Simulation summary

formula  space group  system  functional  remark  substitution energy E_sub [eV]
shandite (Ni₃Pb₂S₂)  -  Ga_Ni, substituted fraction x = 1/12  PBEsol  doubtful  1.11
In₂GeSiO₇  Cm, monoclinic  Pb_In, substituted fraction x = 1/6  LDA  doubtful: it includes the strain energy of another functional's geometry  2.25
Tl₅Te₃  I4/mcm, tetragonal  P_Te (10-fold site), substituted fraction x = 1/12  SevenNet-0 (machine-learned potential)  -  1.54
A15 Nb3Ge  Pm-3n  Co substituting for Ge, 1 in 8  HSE06  -  2.34
Y2CoAg  P4/mmm  Ni substituting for Co, 1 in 8  PET-OMat-S (machine-learned potential)  -  -0.43
YbCuSb  P6₃/mmc, hexagonal  Pd_Cu, substituted fraction x = 1/8  MACE-MPA-0 (machine-learned potential)  -  -0.57
Nb₄Mo₃Rh  Pmmm, orthorhombic  Hf_Nb (next to 4 Mo and 4 Rh), substituted fraction x = 1/16  r2SCAN  -  -0.51
FeCo3Ni  R3m  Mn substituting for Fe, 1 in 7  SevenNet-l3i5 (machine-learned potential)  -  0.41
BaMnCO₃F₂  P6₃/m, hexagonal  H_O, substituted fraction x = 1/18  r2SCAN  -  5.23
Pb₃Sn₂S₄Se  C2, monoclinic  Cu_Pb (site 3 of 3), substituted fraction x = 1/15  HSE06  doubtful: it includes the strain energy of another functional's geometry  0.91
Mg3AuZn2  P4/mmm  Cd substituting for Zn, 1 in 8  LDA  doubtful: it includes the strain energy of another functional's geometry  -0.12
A15 Cr₃Ge  -  Cd_Cr, substituted fraction x = 1/24  N12  doubtful: it includes the strain energy of another functional's geometry  3.45